## initially clean Mo(110) with 4.8 N atoms added per nm², recoil ejection of N from the surface, outward normal impulse on an outermost nitrogen atom bound to the surface via 3 molybdenum neighbors, recoil energy 7.613 eV, one trajectory in a 0.84 nm² simulation cell at 0 K
r²SCAN molecular dynamics results
sphere-integrated magnetic moment on the N after 5.48 fs: 0.00 μ_B
sphere-integrated magnetic moment on the N after 12.61 fs: 0.00 μ_B
sphere-integrated magnetic moment on the N after 23.8 fs: 1.54 μ_B
sphere-integrated magnetic moment on the N after 39.74 fs: 1.76 μ_B
sphere-integrated magnetic moment on the N after 59.39 fs: 1.86 μ_B